* a-InGaZnO (In:Ga:Zn = 3:2:1), O atom (bonded to 2 In, 1 Ga and 1 Zn at 1.96 to 2.34 Å), defect-free, quenched sample 6: r²SCAN (remark: such values missed their lab check; a learned potential made the glass; the sign means little, as η is near 1) ¹⁷O C_Q 2.48 MHz, ηQ 0.96
* Al2O3/GaN(0001), interstitial H (charge -1; 0.1 Å into the amorphous Al2O3 from the interface at the Ga face (0001) of GaN; nearest its centre are H at 0.0 Å, Ga at 1.8 Å and Ga at 2.0 Å) in a stack: PBEsol on HSE06 geometries (remark: atoms' shifts narrowly missed their lab check; one small model of the interface; the glass has partly ordered) defect-induced Ga 2p BE shift in the initial-state approximation (one atom, 1.8 Å from the defect center) -0.73 eV, defect-induced Ga 2p BE shift in the initial-state approximation (one atom, 2.0 Å from the defect center) -0.57 eV, defect-induced Ga 2p BE shift in the initial-state approximation (one atom, 2.1 Å from the defect center) -0.55 eV, initial-state O 1s core-electron binding energy shift (ΔCEBE) induced by the defect on one atom lying 2.4 Å from its centre, the lower in value of 2 classes at that radius -0.73 eV, defect-induced initial-state O 1s binding-energy shift for one atom 2.4 Å from the defect center (higher-valued of 2 site types at that distance) -0.48 eV, initial-state N 1s core-electron binding energy shift (ΔCEBE) induced by the defect on one atom lying 2.5 Å from its centre, the lower in value of 2 classes at that radius -0.90 eV
* cobalt [P63/mmc], Nb_Co at the prismatic ⟨a⟩ edge dislocation, Burgers vector 1/3⟨11-20⟩, line along [0001], glide plane (1-100), one defect per 8.2 Å of line: RPBE (remark: the same calculation in r2SCAN missed its lab check in other metals) binding energy to the dislocation (positive = attractive) 1.03 eV
* amorphous form of Ga2O3, Ga atom (with a share of the trapped electrons; neighbours O at 1.91, 1.95 and 2.01 Å; nearest metal Ga at 2.45 Å; 1.63 Å from the defect) at an O vacancy with one H 2.5 Å away (charge -1; as H on metal; the missing O was bonded to 3 Ga; the metals nearest to the vacant site are Ga at 1.1 Å, Ga at 1.6 Å, Ga at 2.5 Å, Ga at 3.1 Å and Ga at 3.4 Å): HSE06 ΔSCF on r²SCAN geometries (remark: not checked against measurements; a learned potential made the glass; metals trap two of the electrons; without the cell's charged background, about 0.2 eV higher per unit of positive charge) Ga 2p XPS binding energy shift vs. the mean over Ga atoms in the defect-free film -0.07 eV
* amorphous Ga-Zn-O with Ga:Zn = 1:2, O atom (bonded to 4 Zn; 2.98 Å from the defect) at an O vacancy with one H 2.4 Å away (charge -1; as H on metal; the missing O was bonded to 1 Ga and 3 Zn; the metals nearest to the vacant site are Zn at 1.6 Å, Ga at 1.8 Å, Zn at 2.0 Å, Zn at 2.5 Å and Zn at 3.5 Å): HSE06 on r²SCAN geometries (remark: such values missed their lab check; a learned potential made the glass; metals trap two of the electrons, and in HSE06 such forms are almost never as stable as charge +1) ¹⁷O C_Q -1.57 MHz
* thermal ALD of Ni on Ni(111) from Ni(CH2CHCH2)Cp, then N2O, doses: 10 Pa for 2 s then 100 Pa for 10 s, with 5 s purges: a mean-field microkinetic model on rev-vdW-DF2 (worse than guessing on published processes) (remark: this model missed its lab check; may miss an oxide, with no Hubbard U; the model has no sink for the precursor's carbon, so any that stays limits growth; no growth of Ni, with solid C favoured; that may be false, as this functional puts deposition too far uphill) net Ni growth per cycle at 100 °C 0.00 atoms/nm², net Ni growth per cycle at 200 °C 0.00 atoms/nm²
* OH-terminated 4H-SiC(0001), one OH per outermost Si atom, ordered monolayer of the aminosilane C15H35NOSi (O-H* + R-SiMe2(NMe2) → O-SiMe2R* + HNMe2, R = 11-hydroxyundecyl), 2.44 molecules per nm², 1 per cell: rev-vdW-DF2 (remark: this kind of calculation missed its lab check; on the hexagonally stacked one of this polytype's two terraces; such tilts were far too large) chain tilt with respect to the substrate normal 62 degrees
* rhodium silicide [Pnma], migration of the I interstitial, at rest I takes a site of Si and pushes that atom out, at the highest saddle for diffusion in three dimensions, I next to 3 Rh and 3 Si, host Rh/Si displaced off the lattice sites: r²SCAN q_Bader(I) 0.14 e, iodine atomic volume V from Bader partitioning 19.8 Å3
* θ-alumina [C2/m], N substituting for O complexed with a H interstitial, charge +1, spin 1/2, on the O site with 3 Al at a mean 1.79 Å, about C1 symmetry, nucleus: O with 3 Al at 1.75 to 1.87 Å, 2.9 Å from the atom with the most spin: PBEsol on HSE06 geometries (remark: this charge is never the stable one) ¹⁷O isotropic hyperfine coupling constant -1.97 MHz, ¹⁷O anisotropic HFCC A_aniso (A∥ = A_iso + 2A_aniso) -4.80 MHz, ¹⁷O quadrupolar coupling constant CQ 3.37 MHz, atomic spin population (Voronoi partitioning) 0.029 electrons
* calcium and titanium co-doped Al0.75Sc0.25N, rocksalt phase, at 8.33% and 8.33% of the cation sites, respectively, stress-free, one quasi-random Al28Sc12Ti4Ca4N48 cell: DFT-LDA (remark: not checked against measurements) unit-cell parameter a 4.226 angstrom
* (Be, Hf) co-doped layered hexagonal GaN with 25% Be and 25% Hf on the cation sites, layers held flat, stress-free, one quasi-random Ga24Be12Hf12N48 cell: r²SCAN+rVV10 (remark: not checked against measurements) relative energy (wurtzite phase = 0) 221.4 meV per formula unit
* gas-phase oxidative addition of HBr to Rh(CH2CHCH2)(CO) to form RhH(CH2CHCH2)Br(CO): ωB97X-D3(BJ) entropy of reaction at 298 K and 1 bar -144.3 J/(mol K), ΔZPE of reaction 10.0 kJ/mol
* gaseous BBr3(NHMe2), name: tribromo(dimethylamine)boron: binary-encounter-Bethe (BEB) theory on G0W0 levels//ωB97X-D3(BJ) (remark: not checked against measurements) total electron impact ionisation cross-section at 70 eV 23.7 Å², total electron impact ionisation cross-section at 100 eV 22.4 Å², total electron impact ionisation cross-section at 200 eV 17.0 Å², total electron impact ionisation cross-section at 500 eV 9.63 Å², total electron impact ionisation cross-section at 1000 eV 5.76 Å²
* SiO2 film on (1-100)-oriented 4H-SiC, added C atom (bonded to 4 C at 1.66 to 1.73 Å; 2.0 Å into the 4H-SiC from the interface) at C on Si's site (charge 0; 2.0 Å into the 4H-SiC from the interface) in a stack: PBEsol ΔSCF on HSE06 geometries (remark: atoms' shifts narrowly missed their lab check; one small model of the interface) C 1s BE shift (reference: mean peak position inside defect-free 4H-SiC) 3.49 eV, initial-state term of the C 1s XPS chemical shift, measured from the mean peak position within the 4H-SiC of the defect-free model 3.56 eV, core-hole screening component of the carbon 1s XPS shift from the mean peak position inside the 4H-SiC without the defect -0.07 eV
* Pt diffusion along the (11-21)[1-100] symmetric tilt grain boundary in hcp Ru: r²SCAN (remark: this method missed its lab check) activation energy for diffusion along [1-100] (including any defect formation energy) 3.26 eV, activation energy for diffusion along [11-2-6] (including any defect formation energy) 3.26 eV, minimum activation energy over directions, referenced to bulk diffusion -1.77 eV, activation enthalpy of s·δ·Dgb relative to volume diffusion, lowest-energy direction -1.92 eV
* trinickel silicide [Pm-3m], Br at a vacancy trap on the Ni sublattice, Br next to 11 Ni and 1 Si, one Si atom moved from its own site to a site of Ni: r²SCAN (remark: rough, from a coarse k-mesh) relaxation volume 10.7 Å3